- the reaction Si3H8* → SiH3SiH2SiH2* + H* on Si-terminated tetragonal WSi2(112) precovered with 9.6 Si per nm², 1.24 nm² cell: optB88-vdW//rev-vdW-DF2 (remark: not checked against measurements; the surface itself rearranges) reaction energy (each species adsorbed separately) -0.75 eV
- RuTi (Pm-3m), vacancy-assisted Y migration, substituting for Ti, as a complex with a vacant Ti site: PBEsol on r2SCAN geometries (remark: not checked against measurements; an upper bound; activation energies built on it missed their lab check) migration barrier (in all three dimensions) 2.64 eV, top of the highest hop in which the guest moves (above the lowest guest-vacancy pair) 1.71 eV
- dissociation of adsorbed MoO2F2 into adsorbed MoOF2 and O on NH-precovered Mo(110) (10.7 NH per nm²), 1.12 nm² surface supercell: optB88-vdW//rev-vdW-DF2 (remark: the same calculation in rev-vdW-DF2 missed its lab check on clean surfaces' barriers; the barrier may be too high, as the path starts above the reactants' lowest state; the saddle has no imaginary mode on a rigid slab; the layer rearranges into a higher form than its reference, and a lower one may exist; the clean surface was searched harder than the layer; the saddle is mainly another motion than the bond's breaking) energy of the transition state less that on the clean surface, both relative to the gas 1.89 eV
- regular silicon-oxygen bond near the interface of amorphous Al2O3 on amorphous SiO2, 0.4 Å into the amorphous Al2O3 from interface 1, total charge 0, reaction: Si-O + H2 → Si-H + H-O: r2SCAN + transition-state theory with a kT/h prefactor (remark: one path at one site in one model; more than one step, with one saddle converged; not checked against measurements) log10 of the zero-point-corrected forward rate per second (at 125 °C) -26.3, log10 of the zero-point-corrected forward rate per second (at 400 °C) -10.1, log10 of the zero-point-corrected reverse rate per second (at 125 °C) -13.5, log10 of the zero-point-corrected reverse rate per second (at 400 °C) -2.5
- F-decorated regular Si-Si bond near the Si4O5N2/Si(001) interface, d_int = 0.1 Å (in a-Si4O5N2, from interface #2): HISS (remark: one site in one model; the defect moves or rebonds away from this site; includes a wider rearrangement of the stack; its depth differs with its charge; the same calculation in HSE06 missed its lab check) transition level above valence band of Si (0/-1) 0.97 eV
- the reaction BHOC(CH3)(CHC(CH3)(O))* → acac* + BH* on Rh(100), acac: acetylacetonate: harmonic transition-state theory on RPBE//rev-vdW-DF2 (remark: a bond is so stretched that an adsorbate may be little more than its pieces; a lower path, on which other bonds change too, may exist; the barrier may be far too high, as the path may not begin at the reactant's lowest pose; further bonds break past the saddle) log10 of the forward rate constant in s⁻¹ (200 °C) 6.0, log10 of the forward rate constant in s⁻¹ (300 °C) 7.4, log10 of the forward rate constant in s⁻¹ (400 °C) 8.4
- ZnSnO3 with an amorphous structure, one Ne atom, at the minimum-energy site of one simulation cell, centre 2.29 Å from the closest atom of the guest-free glass, closest contact Ne···O = 2.41 Å: r2SCAN on r2SCAN+rVV10 geometries (remark: not checked against measurements; a learned potential made the glass) solution energy (from the free gas, negative if bound) 0.61 eV
- unsupported 12-cation-layer Hf0.5Zr0.5O2 (011) slab cleaved from the antipolar Pbca phase, orientation given in the axes of a 10.0 × 5.2 × 5.1 Å cell, Hf planes alternating with Zr planes, both faces clean: r2SCAN on r2SCAN+rVV10 geometries (remark: not checked against measurements) surface energy (mean of both faces) 1.81 J/m², energy relative to the bulk monoclinic (P21/c) phase 384.8 meV per cation, energy of the crystal that it was cut from relative to the bulk monoclinic (P21/c) phase 40.9 meV per cation, magnitude of the difference between its faces' vacuum levels 0.12 eV
- Si(100)-(2×1), with one H on each dimer atom, etch step H2O2(g) → H2O (near the surface, with no covalent bond to it) + O (on a further Si and a further Si), with the surface's Si-Si parted (the first reaction of H2O2 near the Si-Si dimer bond of (*Si)2(*SiH)SiH; biaxially strained by -2%), 1.14 nm² cell: transition-state theory on RPBE//r2SCAN+rVV10 (remark: r2SCAN+rVV10 missed its lab check on barriers; another bond may react more easily) log10 of the rate of crossing the barrier in s⁻¹ (from the gas at 1 Torr, per free site, 25 °C) -12.2, log10 of the rate of crossing the barrier in s⁻¹ (from the gas at 1 Torr, per free site, 250 °C) -6.1, log10 of the rate of crossing the barrier in s⁻¹ (from the gas at 1 Torr, per free site, 600 °C) -2.6
- amorphous In-Ga-Zn oxide (In:Ga:Zn = 1:4:1), In atom (neighbours O at 2.12, 2.12, 2.50, 2.58 and 2.65 Å; H at 2.02 Å; nearest metal Ga at 3.03 Å; 1.86 Å from the defect) with the most spin in its sphere at an O vacancy holding one H (charge 0; as H on metal; the missing O was bonded to 1 In, 1 Ga and 1 Zn; nearest metals In at 1.9 Å, Ga at 1.9 Å, Zn at 2.3 Å, Ga at 3.5 Å and Ga at 3.7 Å): HSE06 on r2SCAN geometries (remark: not checked against measurements; a learned potential made the glass; it may ionize in a larger cell; this method's Ga and In couplings were 30 to 70% too small in two measured radicals; the isotropic part lacks core polarization; this form is never the stable one in HSE06) isotropic ¹¹⁵In hyperfine coupling 6445 MHz, principal ¹¹⁵In hyperfine value (smallest in size) 6405 MHz, principal ¹¹⁵In hyperfine value (middle in size) 6409 MHz, principal ¹¹⁵In hyperfine value (largest in size) 6522 MHz
- m-zirconia, Zr-site Cr (CrZr), charge -1, spin 3/2, about C1 symmetry, nucleus: Zr with 7 O at 2.05 to 2.31 Å, 3.3 Å from the atom with the most spin: HSE06 (remark: hardly checked against measurements for such a metal; the isotropic part is numerically unsure by about 3 MHz; the isotropic part lacks core polarization) principal ⁹¹Zr hyperfine value (smallest in size) -2.10 MHz, principal ⁹¹Zr hyperfine value (middle in size) -2.49 MHz, principal ⁹¹Zr hyperfine value (largest in size) -3.28 MHz
- the aqueous cleavage of the Si-O bond of Si(OH)2F-OSi(OH)3 (a cluster model of SiO2) by H3PO4, 1 further explicit water, etchant at 1 mol/L, associative path: ωB97M-V/C-PCM//B3LYP-D4 (remark: this method missed its lab check; the change with temperature is unreliable) log10 of the Eyring rate per bond in s⁻¹ (80 °C, 1 mol/L of etchant) 3.4, log10 of the Eyring rate per bond in s⁻¹ (160 °C, 1 mol/L of etchant) 3.2
- (101) surface of α-cristobalite SiO2 with 4.9 Q³ silanols per nm², reaction Al-O-H* + ZrCl4 → Al-O-ZrCl3* + HCl (next cycle's ligand exchange; following O-H* + AlMe3 → O-AlMe2* + CH4 and then O-AlMe2* + H2O → O-AlMe(OH)* + CH4 and then O-AlMe(OH)* + H2O → O-Al(OH)2* + CH4; the grafted Al is bonded to one O and one OH of the surface), 1.63 nm² surface cell: transition-state theory on RPBE//r2SCAN+rVV10 (remark: r2SCAN+rVV10 missed its lab check on barriers; the starting surface has a lower form) log10 of the rate constant of crossing the barrier in s⁻¹ (from the adsorbed state, 100 °C) 3.3, log10 of the rate constant of crossing the barrier in s⁻¹ (from the adsorbed state, 200 °C) 5.4, log10 of the rate constant of crossing the barrier in s⁻¹ (from the adsorbed state, 300 °C) 6.7, log10 of the rate constant of crossing the barrier in s⁻¹ (from the adsorbed state, 400 °C) 7.6
- an N vacancy with added H near the interface of Si3N4 on the polar faces of Al0.25Ga0.75N, 1.4 Å into the amorphous Si3N4 from interface 2, the N face, (000-1), of Al0.25Ga0.75N against Si3N4: HSE06 (remark: one site in one model; this method missed its lab check) isotropic Si-29 hyperfine coupling of the atom with the most spin (charge state +1) -609.2 MHz
- beta-Ga2O3 (C2/m), Zn on Ga's site next to interstitial H, charge +1, spin 1/2, on the Ga site with 4 O at a mean 1.84 Å, about C1 symmetry, nucleus: O with 2 Ga at 1.91 to 2.04 Å and 1 Zn at 2.01 Å, with the most spin: HSE06 net p spin on the atom (in its PAW sphere) 0.612 electrons
- OH- and H-covered (10-10) face of AlN (one OH on each topmost aluminum, one H on each topmost nitrogen), etch step *Al + *NH + HCl(g) + H2O(g) → *Al-Cl + *NH-H + H2O(g) (HCl splitting its H-Cl bond over Al and NH, with H2O as the proton's relay), 0.93 nm² supercell: r2SCAN+rVV10 (remark: the saddle covers only a later part of the step; the surface is metastable, as it has a lower form) calculated gap of the thin slab with its surface states (at the transition state) 4.53 eV